A freestanding 0.78 nm (111) film of intermetallic RuAl (Pm-3m) (9 atomic layers thick, Al-terminated top and bottom, top side covered with 6.5 ordered F adatoms per nm², current in the [10-1] direction at 300 K, site-projected within atomic spheres) was studied in r2SCAN meta-GGA, where its relative contribution of adsorbed fluorine to the ballistic conductance equals 1.4 %, its relative contribution of atomic layer 1 from the top (aluminum) to the ballistic conductance equals 2.0 %, its relative contribution of atomic layer 2 from the top (ruthenium) to the ballistic conductance equals 30.0 %, its relative contribution of atomic layer 3 from the top (aluminum) to the ballistic conductance equals 1.3 %, its relative contribution of atomic layer 4 from the top (ruthenium) to the ballistic conductance equals 15.1 % and its relative contribution of atomic layer 5 from the top (aluminum) to the ballistic conductance equals 0.7 %.